First-principles data

In3Al3AsPSb4 (space group Cm) by HSEsol (remark: doubtful: it includes the strain energy of another functional's geometry) → mixing energy relative to In3Al3As2Sb4 and In3Al3P2Sb4 in the Cm structure 0.003 meV atom⁻¹